DFT results

| Crystal | Case | Theory | Integrated spin density summed over all C sites [electrons] | Integrated spin density summed over all Si sites [electrons] |
|---|---|---|---|---|
| 4H-SiC | Si-on-C antisite defect (Si$_{\mathrm{C}}$), 4H, quasi-cubic C site, q = +1, S = 1/2, approx. C1 symmetry | DFT-HSE06 | 0.51 | 0.49 |